With PBE+D3(BJ), we obtain for chromium trioxide [No. 40] a length of lattice vector a of 5.749 Å, a b of 8.479 Å, a c of 4.783 Å, a density of 2.849 g cm⁻³, a ⟨d$_{NN}$⟩ of 1.626 Å and a distance from oxygen to the closest atom in its first coordination shell of 1.581 Å. In experiments on it, a = 5.74 Å (oC16, on the paper's own axes) and the density is 2.74 g/cm³.